Compound & Symmetry & System & Theory & Remark & Result & experimental value \\
\hline
Ti$_{2}$ZrCN$_{2}$ & P3m1 & - & PBEsol & - & density of electronic states g(E) within roughly 0.4 eV on either side of the Fermi level 0.352 states/eV per atom & - \\
AlN (aluminium nitride) & F$\bar{4}$3m & (110) face, 7.7 Å thin film & HSE06@PBE & - & electron affinity (EA) 2.75 eV & AlN (P63mc): electron affinity 1.9 eV \\
beta-stannous telluride & - & (001) face, 6.3 Å thin film & r2SCAN & - & IP 4.08 eV & - \\
H2NiO2 & P-3m1 & sheet, 3 layers & LDA & - & orientationally averaged effective hole mass (harmonic average) 1.127 mₑ; largest on-site spin moment 1.578 μ_B & - \\
WMoSeSTe2 & P3m1 & As substituting for Se, 1 in 4 & PET-OMat-S (machine-learned potential) & doubtful: it includes the strain energy of another functional's geometry & substitution energy E$_{sub}$ 1.21 eV & - \\
tetragonal silicon(IV) sulfide & - & (110) face, 11.4 Å thin film & PBE & - & nearest-neighbor distance averaged over all atoms 2.108 Å; film thickness measured between the outermost atomic centers 11.89 Å; smallest interatomic separation 1.955 Å & - \\
BaSrZrTiO$_{6}$ & Pmmm & - & PBEsol & - & V/N 13.3 Å3/atom & - \\
SnGe$_{3}$ & P3m1 & neutral Ge interstitial ($\mathrm{Ge_{i}}$), 36-atom supercell & LDA & - & density of electronic states g(E) within roughly 0.4 eV on either side of the Fermi level 0.169 states/eV per atom & - \\
Ga$_{5}$PAs$_{4}$ & Cm & neutral P on the As site ($\mathrm{P_{As}}$) (site 4 of 4), 30-atom supercell, referenced to the pure elements & MACE-MPA-0+D3(BJ) (machine-learned potential) & - & defect formation energy -0.22 eV & - \\
WMo$_{2}$Si$_{6}$ & C222 & - & PET-MAD-S 1.6 (machine-learned potential) & - & V/N 13.3 Å3/atom & - \\
GeBi2Te4 & R3m & sheet, 1 layer & LDA & doubtful & electron affinity (EA) 4.98 eV & - \\
PdNiSi$_{2}$ & Pmn2$_{1}$ & (100) face, 6.8 Å thin film & PBE & - & nearest-neighbor distance averaged over all atoms 2.303 Å; film thickness measured between the outermost atomic centers 5.018 Å; smallest interatomic separation 2.229 Å & - \\
ScAlN$_{2}$ & P3m1 & (11$\bar{2}$0) face, 6.7 Å thin film & r2SCAN & - & IP 4.47 eV & - \\
ScNbGa$_{2}$ & P4/mmm & (110) face, 8.2 Å thin film & PBEsol & - & surface energy 1.40 J/m² & - \\
YScAl4N6 & Cm & O substituting for N (site 2 of 4), 1 in 18 & MACE-MPA-0 (machine-learned potential) & - & substitution energy E$_{sub}$ -2.32 eV & - \\
Hg$_{2}$TeO$_{4}$ & P2/c & - & r²SCAN+D3(BJ) & - & V/N 18.7 Å3/atom & - \\
VIr$_{3}$ & Pm$\bar{3}$m & (111) face, 11.0 Å thin film & rev-vdW-DF2 & - & electron work function 5.57 eV & - \\
W$_{2}$S$_{3}$Se & P3m1 & neutral O in an interstitial position ($\mathrm{O_{i}}$), 24-atom supercell & HSE06 & - & calculated largest spacing between adjacent energy levels near the Fermi level 1.245 eV; calculated HOMO-LUMO gap 1.245 eV & - \\
CdO (cadmium monoxide) & Fm$\bar{3}$m & neutral missing Cd atom ($\mathrm{v_{Cd}}$), 32-atom supercell & PBE & - & net spin magnetization integrated over the cell 2.074 μ_B; largest on-site spin moment 0.152 μ_B & - \\
Sc2In2AlN5 & Imm2 & - & SevenNet-0 (machine-learned potential) & - & V/N 11.6 Å3/atom & - \\
MoRuNi & C2/m & - & MACE-MPA-0 (machine-learned potential) & - & compression modulus 227 GPa & - \\
SrCdPI & Pmm2 & Hg replacing Cd ($\mathrm{Hg_{Cd}}$), sublattice concentration 1/8 & optB88-vdW & - & calculated largest spacing between adjacent energy levels near the Fermi level 0.994 eV; calculated HOMO-LUMO gap 0.994 eV & - \\
Na$_{2}$Ag$_{2}$Sb$_{4}$Se$_{7}$S & Cm & - & PBEsol & - & V/N 23.6 Å3/atom & - \\
BaSrPt$_{2}$Sb$_{6}$ & C2 & - & PBE & - & density of electronic states g(E) within roughly 0.4 eV on either side of the Fermi level 0.457 states/eV per atom & - \\